First-principles data

Formula & Space group & Functional & Result \\
\hline
Li5AuO4 & C2/m & r2SCAN meta-GGA & elastic shear modulus 45.8 GPa; modulus of elasticity 117 GPa; Poisson's ratio 0.27; density 4.85 g/cm³; bulk modulus −V(∂P/∂V) 83.2 GPa; universal anisotropy 1.6 \\
SiV$_{5}$ & Cmmm & r2SCAN meta-GGA & average Bader volume per V atom 12.1 Å^3; average Bader volume per Si atom 17.8 Å^3 \\
Al$_{20}$ThV$_{2}$ & Fd$\bar{3}$m & r2SCAN meta-GGA & dip position in the reflection spectrum 430 nm; reflectance at the local minimum of the reflection spectrum 60 % \\
BaGa$_{4}$Pt & Pmma & r2SCAN meta-GGA & average Bader volume per Ba atom 27.4 Å^3; average Bader volume per Pt atom 23.9 Å^3; average Bader volume per Ga atom 19.7 Å^3 \\
AsCCr$_{3}$ & Cmcm & r2SCAN meta-GGA & electric field gradient V$_{zz}$ at C -1.32 ×10²¹ V/m²; C quadrupolar asymmetry parameter η$_{Q}$ 0.10; electric field gradient V$_{zz}$ at As -2.07 ×10²¹ V/m²; As quadrupolar asymmetry parameter η$_{Q}$ 0.90; absolute value of eQV_zz/h at the arsenic nucleus 15.6 MHz; highest nuclear quadrupole resonance frequency of arsenic 8.78 MHz \\
C$_{30}$H$_{22}$Co$_{2}$N$_{4}$O$_{10}$ & P$\bar{1}$ & r2SCAN+rVV10 shifted to the HSE06 gap & principal refractive index at 589 nm (32° from a) 1.66; refractive index at 589 nm at 29° to the c axis 1.90; RI at 589 nm (vibration direction 15° from b) 1.97 \\
Nb$_{4}$O$_{5}$ & P4$_{2}$/nmc & r2SCAN meta-GGA & bulk modulus B$_{0}$ 247 GPa \\
BaPb$_{2}$Rb$_{2}$S$_{4}$ & C2/m & r2SCAN+rVV10 & formation energy per atom -1.25 eV/atom \\
HfMnAs2 & P-3m1 & r2SCAN meta-GGA & D(E$_{F}$) with spin-orbit interaction 0.28 per eV per atom \\
As$_{2}$O$_{7}$V & P2$_{1}$ & r2SCAN+U & mean atoms-in-molecules (AIM) charge on V 2.33 e; mean atoms-in-molecules (AIM) charge on As 2.87 e; mean atoms-in-molecules (AIM) charge on O -1.15 e \\
C$_{12}$H$_{8}$N$_{2}$O$_{5}$ & C2/c & r2SCAN+SOC & valence-band spin splitting 0.00 meV; linear-in-k valence-band spin-splitting parameter 0.00 eV Å; spin-splitting energy ΔE (CB) 0.00 meV; conduction band spin splitting parameter α$_{c}$ 0.00 eV Å \\
LaN$_{3}$TaZr & P2$_{1}$/m & HSE06 hybrid DFT & calculated energy band gap 0.00 eV \\
Pt$_{2}$YZn$_{9}$ & I4$_{1}$/amd & r2SCAN meta-GGA & unscreened free-carrier plasma energy ħω_p 3.29 eV; lowest of the three principal unscreened plasma energies 3.04 eV; lowest volume plasmon energy E$_{p}$ 12.91 eV; −Re(ε)/Im(ε) at a wavelength of 633 nm 0.35; solar absorptance at zero transmittance 34 %; luminous transmittance of a 10 nm thick film 22 % \\
Rb2HgSnBr6 & R-3 & r2SCAN+rVV10 & electron band mass 0.26 m0 \\
B$_{2}$Ru$_{5}$Ta$_{2}$Zn & P4/mbm & r2SCAN meta-GGA & unscreened plasma frequency 3.53 eV; Fermi-surface rms average of v$_{F}$ 3.74 ×10⁵ m/s; resistivity–mean free path product (ρλ) 15.8 ×10⁻¹⁶ Ω m²; smallest principal plasma frequency 2.27 eV; maximum plasma energy ħω_p 5.21 eV; resistivity scaling figure of merit ρλ for the best axis 7.63 ×10⁻¹⁶ Ω m² \\
Mg$_{12}$Pd$_{7}$Sr$_{2}$ & P$\bar{6}$ & r2SCAN meta-GGA & resistivity–mean free path product along the worst axis 24.2 ×10⁻¹⁶ Ω m² \\